Calculated properties

transition-state theory on optB88-vdW//r2SCAN+rVV10 (no better than guessing on published processes) predicts that the initial uptake of methoxo(methyl)bis(methylcyclopentadienyl)hafnium with no inhibitor on bare NiAl(110) versus amorphous SiO2 with 4.1 OH per nm² (precursor at 10 Pa) (remark: r2SCAN+rVV10 missed its lab check on sticking probabilities; first steps on ideal surfaces, not a film's selectivity; one patch of a glass that a learned potential made; the reference surface relaxed to a lower form; the slab has a lower form; this approach missed its lab check on selectivity; uptake on NiAl(110) may be too high) has a log10(rate on NiAl(110) / rate on SiO2) at 150 °C of -5.3, a log10(rate on NiAl(110) / rate on SiO2) at 250 °C of -5.7 and a log10(rate on NiAl(110) / rate on SiO2) at 350 °C of -5.9.